| Crystal | Space group | Functional | Magnetic moment [μ_B/atom] |
|---|---|---|---|
| AlCr2C MAX phase | P63/mmc, #194 | DFT (PBEsol) | 0.00 |